Simulation summary

Au<sub>2</sub>Na<sub>8</sub>Te<sub>5</sub>Cl<sub>30</sub> (#2) by G0W0 with spin-orbit coupling => theoretical E<sub>gap</sub> 3.6 eV
Al<sub>7</sub>Ru<sub>8</sub>Ta<sub>2</sub>Ge (#38) by revTPSS => ρ 9.52 g/cm³, Fermi-level density of states 0.18 per eV per atom